Relaxed structures from a DFT study of C on N's site next to C on Si's site in Si3N4 (P63/m)

They can include metastable forms and reference structures, such as a clean host or a free molecule. Learned potentials proposed many of the starting structures, and made any amorphous part.

A periodic cell (C2N95Si71, net moment 1 μB), relaxed in HSE06:
168
Lattice="0 -13.1593 0 11.3963 -6.5797 0 -3.7988 6.5797 11.6104" pbc="T T T"
N 8.613 -15.339 0.729
Si 5.403 -14.662 0.739
Si 10.007 -14.308 0.731
N 1.379 -11.185 0.722
N 8.97 -11.183 0.731
Si -0.213 -10.492 0.712
N -0.014 -8.773 0.718
N 4.815 -8.752 0.732
Si 1.575 -8.099 0.721
Si 9.205 -8.089 0.727
Si 6.214 -7.728 0.74
N 1.396 -6.374 0.728
N 9.011 -6.371 0.708
N 5.165 -4.617 0.734
Si 3.585 -3.899 0.732
N 1.034 -2.188 0.722
N 3.81 -2.181 0.728
Si 2.423 -1.151 0.724
N 5.263 -12.925 0.763
Si 7.404 -10.473 0.818
N 7.607 -8.758 0.798
N 10.381 -17.584 2.169
Si 7.809 -15.849 2.178
N 6.228 -15.143 2.182
N 2.39 -13.363 2.175
N 9.965 -13.357 2.185
Si 5.242 -11.982 2.228
Si 2.23 -11.638 2.171
Si 9.749 -11.629 2.2
N 3.831 -10.968 2.176
Si 3.987 -9.249 2.176
N 2.4 -8.561 2.169
N 10.058 -8.539 2.161
N 6.182 -6.796 2.193
Si 1.356 -5.431 2.185
Si 8.974 -5.446 2.175
Si 5.999 -5.072 2.188
N -0.034 -4.396 2.204
N 2.76 -4.402 2.179
N 7.594 -4.404 2.181
Si 0.227 -2.686 2.175
N 6.688 -10.98 2.353
N 8.615 -15.352 3.628
Si 5.389 -14.697 3.629
Si 10.004 -14.318 3.627
N 5.205 -12.977 3.628
N 1.393 -11.182 3.624
N 8.824 -11.174 3.627
C 7.42 -10.551 3.628
Si -0.206 -10.497 3.619
C 7.569 -9.009 3.628
N -0.012 -8.778 3.624
N 4.728 -8.716 3.63
Si 9.214 -8.152 3.624
Si 1.579 -8.106 3.631
Si 6.169 -7.783 3.631
N 1.403 -6.381 3.635
N 8.99 -6.416 3.621
N 5.155 -4.617 3.633
Si 3.57 -3.912 3.637
N 1.033 -2.187 3.628
N 3.796 -2.2 3.632
Si 2.424 -1.152 3.628
N 6.689 -10.981 4.903
Si 5.242 -11.982 5.027
Si 2.231 -11.638 5.078
N 3.832 -10.969 5.077
Si 3.987 -9.249 5.084
N 2.4 -8.56 5.093
N -1.431 -6.777 5.069
N 6.181 -6.796 5.068
Si 1.357 -5.43 5.087
Si 8.973 -5.446 5.067
Si 5.998 -5.072 5.078
Si -1.647 -5.049 5.055
N -0.034 -4.396 5.057
N 2.76 -4.4 5.096
N 7.593 -4.404 5.076
Si 0.227 -2.686 5.08
Si 7.809 -2.689 5.078
N -1.338 -1.96 5.088
N 6.227 -1.984 5.077
N 2.391 -0.204 5.08
N -1.016 2.154 5.068
Si 7.404 -10.474 6.438
N 8.613 -15.339 6.527
N 5.263 -12.926 6.493
N 1.381 -11.185 6.527
N 8.971 -11.182 6.524
Si -0.212 -10.492 6.522
N -0.013 -8.773 6.527
N 4.815 -8.753 6.527
N 7.606 -8.759 6.459
Si 1.576 -8.098 6.541
Si 9.204 -8.091 6.521
Si -1.389 -7.728 6.522
Si 6.214 -7.728 6.521
N 1.4 -6.371 6.546
N 9.007 -6.373 6.532
N 5.162 -4.618 6.533
Si 3.583 -3.898 6.547
N 1.033 -2.187 6.534
N 3.81 -2.18 6.539
Si 5.403 -1.503 6.52
Si 2.423 -1.151 6.532
N 6.585 -10.957 7.914
Si 5.192 -11.989 7.951
N 3.801 -10.962 7.976
Si 4.008 -9.248 7.982
N 2.423 -8.541 7.989
N -1.413 -6.781 7.975
N 6.19 -6.785 7.978
Si 1.383 -5.42 7.999
Si -1.59 -5.057 7.971
Si 6 -5.059 7.986
N 0.001 -4.384 7.982
N 2.782 -4.393 8.011
N 7.592 -4.385 7.985
Si 0.215 -2.671 7.983
Si 7.807 -2.671 7.98
N -1.37 -1.965 7.978
N 6.226 -1.961 7.977
N 2.395 -0.202 7.984
Si -2.421 1.158 7.981
Si 2.211 1.523 7.983
N -1.016 2.174 7.979
Si 7.386 -10.479 9.393
N 0.002 -8.766 9.433
N 4.817 -8.751 9.434
N 7.599 -8.765 9.408
Si 1.593 -8.088 9.444
Si -1.379 -7.729 9.429
Si 6.216 -7.728 9.432
N -2.428 -4.608 9.42
N 5.167 -4.611 9.444
N 1.018 -2.167 9.437
Si -2.207 -1.512 9.428
Si 5.394 -1.506 9.428
Si 2.42 -1.147 9.44
N -2.39 0.211 9.434
N 5.22 0.219 9.408
N 1.373 1.969 9.436
Si -0.21 2.677 9.433
N -2.779 4.407 9.43
N 1.421 -6.361 9.459
Si 3.587 -3.897 9.475
N 3.803 -2.182 9.459
Si 5.181 -11.999 10.867
N 3.797 -10.964 10.882
N 6.584 -10.98 10.856
Si 4.009 -9.25 10.886
N 2.428 -8.54 10.893
N -1.406 -6.781 10.882
N 6.183 -6.782 10.887
Si 1.392 -5.409 10.915
Si -1.591 -5.056 10.877
Si 6.007 -5.058 10.893
N 0.001 -4.383 10.886
N 7.597 -4.384 10.89
Si 0.21 -2.668 10.888
Si 7.812 -2.672 10.883
N -1.377 -1.965 10.883
N 6.228 -1.962 10.88
N 2.395 -0.204 10.895
Si -2.419 1.157 10.888
Si 2.206 1.521 10.892
N -1.018 2.18 10.887
N 2.785 -4.375 10.953

A periodic cell (C2N95Si71, charge -1), relaxed in HSE06:
168
Lattice="0 -13.1593 0 11.3963 -6.5797 0 -3.7988 6.5797 11.6104" pbc="T T T"
N 8.614 -15.331 0.728
Si 5.386 -14.676 0.724
Si 10.02 -14.31 0.735
N 5.212 -12.953 0.723
N 1.373 -11.196 0.725
N 8.974 -11.193 0.741
Si -0.209 -10.487 0.725
Si 7.391 -10.488 0.731
N 0.004 -8.773 0.722
N 4.818 -8.761 0.69
N 7.598 -8.772 0.721
Si 1.598 -8.1 0.727
Si 9.187 -8.093 0.721
Si 6.216 -7.737 0.71
N 1.412 -6.374 0.737
N 8.997 -6.37 0.719
N 5.163 -4.616 0.72
Si 3.581 -3.903 0.733
N 3.797 -2.189 0.729
N 1.012 -2.175 0.812
Si 2.411 -1.157 0.753
N 10.376 -17.569 2.173
Si 7.8 -15.835 2.177
N 6.216 -15.129 2.178
N 2.386 -13.368 2.202
N 9.991 -13.366 2.187
Si 5.186 -12.007 2.177
Si 2.209 -11.641 2.18
Si 9.813 -11.635 2.208
N 3.803 -10.974 2.171
N 6.578 -10.977 2.18
Si 4.018 -9.259 2.155
N 2.428 -8.578 2.166
N 10.018 -8.534 2.158
N 6.185 -6.788 2.163
Si 1.38 -5.431 2.202
Si 8.965 -5.42 2.172
Si 6.001 -5.064 2.171
N 0.009 -4.375 2.204
N 2.773 -4.389 2.184
N 7.586 -4.385 2.158
Si 0.185 -2.661 2.305
N 8.608 -15.359 3.626
Si 5.378 -14.683 3.63
Si 10.002 -14.323 3.642
N 5.214 -12.957 3.627
N 1.372 -11.186 3.628
N 8.965 -11.198 3.64
Si -0.217 -10.487 3.629
Si 7.402 -10.488 3.635
N -0.002 -8.778 3.626
N 7.614 -8.77 3.636
N 4.823 -8.749 3.61
Si 1.599 -8.111 3.623
Si 9.214 -8.087 3.617
Si 6.233 -7.734 3.621
N 1.475 -6.405 3.617
N 8.969 -6.359 3.617
N 5.175 -4.607 3.623
Si 3.58 -3.92 3.644
N 3.78 -2.196 3.633
Si 2.418 -1.136 3.671
N 0.925 -2.051 3.829
Si 5.185 -12.005 5.079
Si 2.223 -11.605 5.078
N 3.816 -10.952 5.076
N 6.576 -10.977 5.08
Si 4.023 -9.242 5.071
N 2.424 -8.582 5.078
N -1.51 -6.839 5.088
N 6.185 -6.785 5.075
Si 1.35 -5.429 5.081
Si 8.966 -5.431 5.082
Si -1.527 -5.075 5.084
Si 6.002 -5.062 5.081
N 0.001 -4.537 5.081
N 2.806 -4.441 5.082
N 7.589 -4.387 5.085
Si 7.803 -2.675 5.091
C 0.191 -2.024 5.081
N 6.214 -1.974 5.084
C -1.166 -1.861 5.081
N 2.459 -0.155 5.08
N -1.022 2.164 5.08
N 0.926 -2.052 6.333
N 5.214 -12.957 6.531
N 1.371 -11.186 6.528
N 8.966 -11.199 6.528
Si -0.218 -10.487 6.531
Si 7.403 -10.488 6.526
N -0.003 -8.778 6.536
N 7.614 -8.77 6.522
N 4.823 -8.747 6.53
Si 1.597 -8.111 6.532
Si 9.215 -8.087 6.546
Si -1.396 -7.744 6.534
Si 6.234 -7.733 6.528
N 1.475 -6.405 6.546
N 8.97 -6.359 6.548
N 5.176 -4.607 6.538
Si 3.581 -3.92 6.519
N 3.781 -2.196 6.533
Si 5.379 -1.524 6.536
Si 2.418 -1.136 6.49
N 8.607 -15.36 6.558
Si 0.185 -2.662 7.857
Si 5.186 -12.006 7.979
N 3.801 -10.974 7.978
N 6.578 -10.977 7.98
Si 4.015 -9.257 7.98
N 2.424 -8.579 7.99
N -1.408 -6.789 7.991
N 6.189 -6.786 7.985
Si 1.382 -5.431 7.961
Si -1.583 -5.058 7.961
Si 6.003 -5.062 7.991
N 0.009 -4.377 7.96
N 2.774 -4.39 7.98
N 7.588 -4.385 8.014
Si 7.803 -2.676 8.013
N -1.378 -1.954 8.005
N 6.219 -1.969 7.989
N 2.385 -0.21 7.959
Si -2.431 1.159 7.994
Si 2.207 1.518 7.975
N -1.022 2.171 7.987
N 1.014 -2.179 9.35
Si 7.393 -10.488 9.429
N 0 -8.773 9.44
N 4.818 -8.754 9.435
N 7.599 -8.772 9.436
Si 1.591 -8.1 9.429
Si -1.381 -7.732 9.445
Si 6.22 -7.733 9.437
N 1.412 -6.375 9.428
N -2.42 -4.615 9.429
N 5.166 -4.614 9.443
Si 3.584 -3.903 9.431
N 3.8 -2.189 9.436
Si -2.208 -1.513 9.443
Si 5.391 -1.518 9.44
Si 2.412 -1.16 9.407
N -2.398 0.21 9.447
N 5.21 0.206 9.432
N 1.368 1.962 9.428
Si -0.215 2.673 9.436
N -2.783 4.405 9.471
Si 0.217 -2.675 10.83
Si 5.177 -12.002 10.881
N 3.794 -10.966 10.879
N 6.581 -10.985 10.882
Si 4.009 -9.251 10.885
N 2.425 -8.548 10.886
N -1.414 -6.79 10.904
N 6.189 -6.784 10.889
Si 1.382 -5.427 10.878
Si -1.59 -5.064 10.881
Si 6.005 -5.059 10.899
N 0.001 -4.39 10.869
N 2.781 -4.403 10.886
N 7.596 -4.384 10.91
Si 7.814 -2.671 10.943
N -1.365 -1.965 10.882
N 6.231 -1.963 10.89
N 2.381 -0.211 10.865
Si -2.423 1.155 10.9
Si 2.203 1.515 10.879
N -1.023 2.179 10.89

A periodic cell (C2N95Si71, charge -3), relaxed in HSE06:
168
Lattice="0 -13.1593 0 11.3963 -6.5797 0 -3.7988 6.5797 11.6104" pbc="T T T"
N 8.686 -15.382 0.707
Si 5.423 -14.717 0.747
Si 10.027 -14.326 0.726
N 5.173 -12.979 0.675
N 1.381 -11.168 0.712
N 8.958 -11.206 0.732
Si -0.209 -10.474 0.726
Si 7.361 -10.515 0.744
N 0.031 -8.761 0.734
N 4.823 -8.757 0.73
N 7.582 -8.795 0.734
Si 1.615 -8.085 0.736
Si 9.177 -8.125 0.701
Si 6.221 -7.725 0.747
N 1.446 -6.356 0.735
N 9.024 -6.397 0.724
N 5.15 -4.648 0.727
Si 3.598 -3.888 0.736
N 1.002 -2.173 0.702
N 3.787 -2.186 0.695
Si 2.417 -1.158 0.712
N 6.259 -15.255 2.019
N 10.004 -8.608 2.148
N 10.409 -17.578 2.179
Si 7.766 -15.829 2.163
N 9.995 -13.369 2.176
N 2.322 -13.347 2.155
Si 5.142 -12.114 2.167
Si 9.803 -11.65 2.179
Si 2.214 -11.621 2.166
N 3.808 -10.976 2.163
N 6.557 -11.044 2.193
Si 4.035 -9.266 2.191
N 2.449 -8.545 2.181
N 6.199 -6.767 2.182
Si 1.413 -5.398 2.186
Si 9.001 -5.448 2.183
Si 6.021 -5.018 2.201
N 0.004 -4.398 2.172
N 7.64 -4.42 2.188
N 2.78 -4.326 2.206
Si 0.203 -2.685 2.151
N 8.618 -15.334 3.632
Si 10 -14.324 3.627
N 1.407 -11.151 3.622
N 8.961 -11.19 3.626
Si -0.187 -10.48 3.625
Si 7.362 -10.483 3.627
N 0.009 -8.763 3.627
N 7.582 -8.769 3.616
N 4.833 -8.74 3.634
Si 9.186 -8.151 3.609
Si 1.602 -8.091 3.624
N 1.429 -6.368 3.619
N 9.125 -6.436 3.604
N 5.159 -4.595 3.624
N 0.98 -2.168 3.613
Si 2.348 -1.107 3.624
C 5.083 -13.101 3.7
Si 6.222 -7.66 3.676
Si 3.64 -3.803 3.655
N 3.779 -2.062 3.69
C 4.706 -1.121 4.282
N 7.781 -4.494 5.03
Si 5.201 -11.992 5.126
Si 2.215 -11.614 5.092
N 3.803 -10.944 5.108
N 6.584 -10.941 5.096
Si 4.029 -9.235 5.085
N 2.439 -8.531 5.071
N -1.395 -6.78 5.076
N 6.218 -6.697 5.088
Si 9.088 -5.517 5.064
Si 1.4 -5.415 5.068
Si -1.596 -5.063 5.076
Si 6.066 -4.646 5.132
N -0.001 -4.398 5.07
N 2.77 -4.376 5.073
Si 7.875 -2.781 5.089
Si 0.197 -2.686 5.074
N -1.395 -2.018 5.078
N 2.263 -0.181 5.098
N -0.938 2.135 5.079
N 6.235 -2.728 5.361
Si 5.257 -1.549 6.133
N 8.658 -15.335 6.524
N 5.269 -12.959 6.547
N 8.964 -11.186 6.528
Si -0.193 -10.48 6.539
Si 7.383 -10.458 6.541
N 0.019 -8.764 6.522
N 7.594 -8.751 6.548
N 4.83 -8.73 6.534
Si 1.607 -8.092 6.52
Si 9.19 -8.123 6.54
Si -1.37 -7.736 6.525
Si 6.222 -7.663 6.495
N 1.413 -6.368 6.52
N 9.093 -6.407 6.546
N 0.964 -2.171 6.535
Si 2.371 -1.16 6.533
N 1.399 -11.153 6.554
N 5.076 -4.717 6.595
Si 3.556 -3.923 6.559
N 3.703 -2.223 6.559
Si 7.717 -2.636 7.92
N 6.17 -1.944 7.932
Si 5.208 -12.038 7.984
N 3.822 -10.976 7.989
N 6.586 -10.973 7.993
Si 4.029 -9.255 7.979
N 2.438 -8.547 7.966
N -1.409 -6.782 7.975
N 6.219 -6.789 8.003
Si 1.362 -5.432 7.979
Si -1.603 -5.065 7.977
Si 5.984 -5.071 7.99
N -0.016 -4.394 7.976
N 2.74 -4.407 8.012
N 7.578 -4.385 7.95
Si 0.198 -2.685 7.991
N -1.386 -1.998 8.002
N 2.363 -0.202 7.987
Si -2.43 1.165 7.967
Si 2.227 1.526 7.994
N -1.013 2.172 7.981
Si 7.384 -10.485 9.442
N -0.01 -8.773 9.41
N 4.825 -8.761 9.436
Si 1.589 -8.103 9.415
Si -1.404 -7.748 9.417
Si 6.221 -7.739 9.436
N 1.381 -6.382 9.414
N -2.431 -4.613 9.43
Si 3.577 -3.906 9.444
N 1.013 -2.175 9.435
N 3.788 -2.197 9.445
Si -2.209 -1.513 9.442
Si 5.392 -1.526 9.365
Si 2.422 -1.157 9.436
N -2.385 0.213 9.431
N 5.199 0.205 9.448
N 1.375 1.969 9.441
Si -0.212 2.674 9.434
N -2.807 4.402 9.399
N 7.605 -8.775 9.459
N 5.151 -4.635 9.454
N 2.425 -8.543 10.831
Si 5.172 -12.012 10.892
N 3.795 -10.97 10.896
N 6.585 -10.995 10.891
Si 4.001 -9.246 10.901
N -1.432 -6.787 10.868
N 6.207 -6.788 10.89
Si 1.368 -5.444 10.873
Si -1.593 -5.064 10.877
Si 6.001 -5.068 10.89
N -0.006 -4.387 10.869
N 2.766 -4.417 10.891
N 7.592 -4.39 10.882
Si 0.218 -2.675 10.891
Si 7.79 -2.668 10.851
N -1.359 -1.953 10.889
N 6.203 -1.985 10.859
N 2.391 -0.211 10.89
Si -2.415 1.163 10.884
Si 2.204 1.516 10.9
N -1.018 2.18 10.887

A periodic cell (C2N95Si71, net moment 1 μB), relaxed in DD-r2SCAN (24.8% exact exchange):
168
Lattice="0 -13.1054 0 11.3496 -6.5527 0 -3.7832 6.5527 11.5686" pbc="T T T"
N 8.577 -15.281 0.726
Si 5.38 -14.603 0.736
Si 9.965 -14.255 0.728
N 1.376 -11.144 0.719
N 8.937 -11.141 0.728
Si -0.209 -10.452 0.709
N -0.013 -8.74 0.715
N 4.794 -8.721 0.729
Si 1.569 -8.067 0.718
Si 9.167 -8.056 0.723
Si 6.188 -7.703 0.737
N 1.391 -6.349 0.725
N 8.974 -6.345 0.706
N 5.147 -4.602 0.731
Si 3.573 -3.888 0.729
N 1.028 -2.183 0.719
N 3.795 -2.175 0.725
Si 2.413 -1.151 0.721
N 5.24 -12.874 0.759
Si 7.377 -10.434 0.813
N 7.577 -8.726 0.792
N 10.341 -17.513 2.161
Si 7.775 -15.786 2.17
N 6.2 -15.083 2.174
N 2.382 -13.314 2.167
N 9.926 -13.308 2.176
Si 5.221 -11.936 2.219
Si 2.222 -11.596 2.163
Si 9.712 -11.588 2.19
N 3.815 -10.927 2.168
Si 3.969 -9.214 2.167
N 2.389 -8.528 2.161
N 10.016 -8.505 2.153
N 6.157 -6.774 2.184
Si 1.353 -5.41 2.176
Si 8.94 -5.423 2.167
Si 5.976 -5.056 2.179
N -0.033 -4.382 2.195
N 2.752 -4.386 2.171
N 7.564 -4.388 2.172
Si 0.224 -2.678 2.167
N 6.66 -10.937 2.34
N 8.579 -15.293 3.615
Si 5.367 -14.637 3.616
Si 9.963 -14.264 3.613
N 5.184 -12.925 3.614
N 1.389 -11.141 3.611
N 8.793 -11.135 3.614
Si -0.202 -10.457 3.606
C 7.392 -10.509 3.615
C 7.54 -8.97 3.615
N -0.011 -8.745 3.611
N 4.708 -8.686 3.616
Si 1.573 -8.074 3.617
Si 9.181 -8.116 3.611
Si 6.139 -7.753 3.617
N 1.398 -6.356 3.622
N 8.955 -6.388 3.608
N 5.138 -4.602 3.62
Si 3.559 -3.9 3.623
N 1.027 -2.183 3.614
N 3.782 -2.194 3.619
Si 2.413 -1.153 3.614
N 6.661 -10.938 4.889
Si 5.221 -11.936 5.01
Si 8.939 -5.424 5.05
Si -1.638 -5.035 5.038
N -0.033 -4.382 5.039
Si 2.223 -11.597 5.06
N 3.816 -10.927 5.059
Si 3.969 -9.214 5.065
N 2.389 -8.527 5.074
N -1.423 -6.755 5.051
N 6.156 -6.773 5.05
Si 1.354 -5.409 5.068
Si 5.975 -5.056 5.06
N 2.752 -4.385 5.077
N 7.563 -4.388 5.058
Si 0.224 -2.678 5.061
Si 7.775 -2.68 5.059
N -1.334 -1.953 5.07
N 6.2 -1.978 5.058
N 2.382 -0.209 5.061
N -1.009 2.145 5.05
Si 7.378 -10.435 6.417
N 7.576 -8.726 6.438
N 8.576 -15.28 6.503
N 5.24 -12.875 6.47
N 1.378 -11.144 6.503
N 8.937 -11.14 6.5
Si -0.208 -10.452 6.498
N -0.012 -8.74 6.504
N 4.794 -8.722 6.504
Si 1.57 -8.065 6.517
Si 9.166 -8.058 6.498
Si -1.384 -7.702 6.499
Si 6.188 -7.703 6.498
N 1.395 -6.346 6.522
N 8.97 -6.348 6.508
N 5.145 -4.603 6.509
Si 3.572 -3.887 6.523
N 1.028 -2.183 6.51
N 3.794 -2.175 6.515
Si 5.38 -1.498 6.497
Si 2.413 -1.151 6.508
Si 5.173 -11.941 7.923
N 3.786 -10.921 7.947
N 6.561 -10.915 7.887
N -1.406 -6.759 7.946
N 6.165 -6.762 7.949
Si -1.581 -5.042 7.943
N -1.366 -1.959 7.949
N 6.199 -1.955 7.948
Si 3.99 -9.213 7.953
N 2.412 -8.509 7.96
Si 1.38 -5.399 7.97
Si 5.977 -5.044 7.957
N 0.001 -4.369 7.953
N 2.773 -4.377 7.982
N 7.562 -4.37 7.956
Si 0.213 -2.663 7.954
Si 7.773 -2.663 7.951
N 2.386 -0.207 7.955
Si -2.409 1.152 7.952
Si 2.203 1.511 7.954
N -1.009 2.163 7.95
Si 7.359 -10.44 9.359
N 0.003 -8.733 9.398
N 4.796 -8.72 9.399
N 7.568 -8.732 9.375
Si 1.586 -8.056 9.41
Si -1.375 -7.703 9.394
Si 6.19 -7.702 9.398
N 1.416 -6.336 9.424
N -2.415 -4.594 9.386
N 5.149 -4.596 9.409
Si 3.576 -3.885 9.44
N 1.013 -2.163 9.403
N 3.788 -2.177 9.424
Si -2.198 -1.507 9.394
Si 5.372 -1.501 9.394
Si 2.41 -1.148 9.405
N -2.38 0.209 9.4
N 5.199 0.217 9.374
N 1.371 1.957 9.402
Si -0.206 2.662 9.398
N -2.769 4.385 9.396
Si 5.162 -11.951 10.828
N 3.782 -10.923 10.843
N 6.559 -10.937 10.817
Si 3.991 -9.215 10.846
N -1.4 -6.758 10.842
N 6.159 -6.76 10.848
Si -1.583 -5.041 10.837
N 0.001 -4.368 10.847
Si 0.207 -2.66 10.848
Si 7.779 -2.663 10.843
N -1.373 -1.959 10.843
N 6.201 -1.956 10.841
Si -2.407 1.151 10.848
N -1.011 2.168 10.847
N 2.417 -8.508 10.853
Si 1.389 -5.388 10.874
Si 5.984 -5.043 10.853
N 2.776 -4.359 10.912
N 7.566 -4.37 10.851
N 2.386 -0.209 10.855
Si 2.199 1.509 10.852

A periodic cell (C2N95Si71, charge -1), relaxed in DD-r2SCAN (24.8% exact exchange):
168
Lattice="0 -13.1054 0 11.3496 -6.5527 0 -3.7832 6.5527 11.5686" pbc="T T T"
N 8.577 -15.267 0.724
Si 5.363 -14.611 0.721
Si 9.977 -14.25 0.731
N 5.19 -12.895 0.719
N 1.37 -11.149 0.722
N 8.939 -11.145 0.736
Si -0.206 -10.442 0.721
Si 7.363 -10.442 0.727
N 0.004 -8.734 0.718
N 4.797 -8.724 0.687
N 7.567 -8.733 0.717
Si 1.59 -8.061 0.724
Si 9.148 -8.055 0.717
Si 6.189 -7.705 0.706
N 1.406 -6.343 0.732
N 8.96 -6.339 0.715
N 5.144 -4.596 0.716
Si 3.569 -3.884 0.729
N 3.782 -2.178 0.726
Si 2.4 -1.152 0.749
N 1.007 -2.165 0.807
Si 3.998 -9.218 2.146
N 9.975 -8.495 2.149
N 7.555 -4.364 2.15
N 10.336 -17.493 2.164
Si 7.766 -15.767 2.167
N 6.189 -15.063 2.168
N 2.377 -13.313 2.192
N 9.95 -13.311 2.177
Si 5.167 -11.953 2.168
Si 2.2 -11.593 2.171
Si 9.774 -11.588 2.199
N 3.787 -10.927 2.162
N 6.553 -10.928 2.171
N 2.416 -8.539 2.157
N 6.16 -6.76 2.154
Si 1.377 -5.404 2.193
Si 8.93 -5.393 2.163
Si 5.977 -5.043 2.163
N 0.009 -4.356 2.195
N 2.763 -4.367 2.175
Si 0.181 -2.648 2.294
N 8.57 -15.295 3.611
Si 5.356 -14.617 3.616
Si 9.959 -14.264 3.627
N 5.192 -12.898 3.613
N 8.93 -11.151 3.624
N 1.369 -11.139 3.614
Si -0.214 -10.442 3.615
Si 7.374 -10.442 3.621
N -0.002 -8.739 3.612
N 4.802 -8.712 3.596
N 7.583 -8.731 3.621
Si 1.591 -8.072 3.609
Si 9.175 -8.048 3.602
Si 6.205 -7.702 3.607
N 1.469 -6.373 3.602
N 8.932 -6.327 3.602
N 5.156 -4.587 3.609
Si 3.568 -3.901 3.63
N 3.766 -2.184 3.619
Si 2.407 -1.13 3.656
N 0.922 -2.043 3.811
Si 5.166 -11.95 5.059
Si 2.214 -11.558 5.059
N 3.8 -10.905 5.056
N 6.551 -10.928 5.061
Si 4.003 -9.201 5.052
N 2.412 -8.543 5.058
N -1.503 -6.81 5.068
N 6.16 -6.757 5.056
Si 1.347 -5.402 5.062
Si 8.93 -5.404 5.063
Si -1.521 -5.053 5.065
Si 5.978 -5.041 5.061
N 0.001 -4.52 5.062
N 2.796 -4.417 5.063
N 7.558 -4.366 5.066
Si 7.769 -2.661 5.071
C 0.187 -2.013 5.061
N 6.187 -1.961 5.064
C -1.164 -1.851 5.062
N 2.448 -0.155 5.061
N -1.016 2.159 5.061
N 0.923 -2.044 6.312
N 8.57 -15.296 6.533
N 5.192 -12.899 6.506
N 8.93 -11.151 6.505
N 1.367 -11.139 6.503
Si -0.215 -10.442 6.507
Si 7.375 -10.442 6.501
N -0.003 -8.739 6.511
N 4.801 -8.71 6.506
N 7.583 -8.731 6.498
Si 1.589 -8.072 6.508
Si 9.176 -8.048 6.522
Si -1.392 -7.712 6.509
Si 6.206 -7.701 6.504
N 1.469 -6.373 6.521
N 8.933 -6.327 6.523
N 5.157 -4.586 6.514
Si 3.569 -3.901 6.495
N 3.767 -2.184 6.508
Si 5.357 -1.512 6.512
Si 2.408 -1.131 6.466
Si 0.181 -2.65 7.829
Si 5.166 -11.952 7.949
N 3.786 -10.926 7.948
Si 3.995 -9.216 7.95
Si 1.378 -5.404 7.932
Si -1.576 -5.037 7.931
N 0.009 -4.357 7.93
N 2.376 -0.208 7.929
Si 2.199 1.512 7.945
N 6.553 -10.928 7.951
N 2.412 -8.54 7.96
N -1.402 -6.761 7.961
N 6.163 -6.757 7.955
Si 5.979 -5.041 7.96
N 2.765 -4.368 7.951
N 7.556 -4.364 7.984
Si 7.769 -2.662 7.982
N 6.192 -1.956 7.959
N -1.374 -1.942 7.975
Si -2.42 1.159 7.964
N -1.016 2.166 7.957
N 1.008 -2.169 9.316
Si 7.366 -10.443 9.394
N 0 -8.734 9.405
N 4.796 -8.717 9.399
N 7.568 -8.733 9.401
Si 1.584 -8.062 9.394
Si -1.377 -7.7 9.41
Si 6.193 -7.7 9.401
N 1.407 -6.344 9.393
N -2.409 -4.595 9.394
N 5.147 -4.593 9.408
Si 3.572 -3.885 9.396
N 3.785 -2.177 9.401
Si -2.2 -1.501 9.408
Si 5.368 -1.506 9.404
Si 2.4 -1.154 9.372
N -2.388 0.214 9.412
N 5.188 0.211 9.397
N 1.364 1.956 9.393
Si -0.211 2.664 9.401
N -2.774 4.388 9.436
Si 5.158 -11.948 10.84
N 3.778 -10.919 10.838
N 6.556 -10.936 10.842
Si 3.99 -9.21 10.845
N 2.413 -8.509 10.845
N 6.164 -6.756 10.849
Si 1.378 -5.4 10.837
Si -1.582 -5.043 10.841
N 0.001 -4.369 10.829
N 2.772 -4.381 10.846
Si 0.213 -2.661 10.791
N -1.362 -1.953 10.842
N 6.203 -1.951 10.85
N 2.371 -0.21 10.825
Si 2.195 1.509 10.838
N -1.017 2.174 10.85
N -1.408 -6.762 10.864
Si 5.982 -5.038 10.858
N 7.565 -4.363 10.87
Si 7.78 -2.657 10.902
Si -2.411 1.155 10.859
